Simulation summary

Task: estimate the DFT-HSE06 result for CaIn2P2 (P6_3/mmc).
Answer: electronic permittivity 9.71, lowest optical vibration at Γ 40 cm⁻¹ and highest vibration at Γ, with the longitudinal shift 332 cm⁻¹

Task: estimate the DFT-r2SCAN result for MnFeGa (Pnma).
Answer: net magnetic moment 1.92 μB/atom

Q: What does DFT-HSE06 give for Al4GeO8 (C2/m)?
A: The calculated least direct gap is 6.05 eV, the calculated band gap with spin-orbit coupling is 5.99 eV, the density is 4.00 g/cm³ and the energy above competing phases is 13 meV/atom.
In experiments on Al4GeO8 (phase not stated), the density is 3.63 g/cm³.

Task: estimate the DFT-r2SCAN result for Fe3Ni12Rh (P4/mmm).
Answer: formation energy -0.09 eV/atom

Q: What does DFT-r2SCAN give for BaAl4O7 (C2/c)?
A: The formation energy is -3.31 eV/atom.

Task: estimate the DFT-r2SCAN result for LiAuBi (F-43m).
Answer: volume 23.2 Å³/atom

Q: What does DFT-HSE06 give for GaAl7N8 (Cm)?
A: The volume is 10.5 Å³/atom.

Q: What does r2SCAN+rVV10, for the best-conducting or the mean polarisation give for ScMg2Sn (I4/mmm)?
A: The energy of the lowest plasmon for the best-conducting or the mean polarisation is 13.16 eV.

Task: estimate the DFT-HSE06 result for Sc6WO12 (R-3).
Answer: net magnetic moment 0.00 μB/atom

Task: estimate the DFT-HSE06 result for NdBi2O4Cl (P4/mmm) (remark: 4f levels left out).
Answer: calculated band gap 2.22 eV

Task: estimate the DFT-r2SCAN result for FeAg (P4/mmm).
Answer: volume 14.9 Å³/atom

Q: What does DFT-r2SCAN give for CuCrSnS4(0 1 1) surface (Imma)?
A: The surface energy is 0.54 J/m2.